DFT results

r2SCAN meta-GGA predicts that Fe7Al12 [P-1] has an energy of formation of -0.23 eV/atom.